Simulation summary

Crystal & Space group & Case & Functional & Average volume per atom [Å^3/atom] \\
\hline
C₁₂H₁₀Br₂CdN₂O₄ & P1̄, #2 & - & r²SCAN+D3(BJ) & 11.5 \\
CaPS₃ & R3̄, #148 & +1.5% strain applied along the [11̄00] axis & HSE06+D3 & 24.5 \\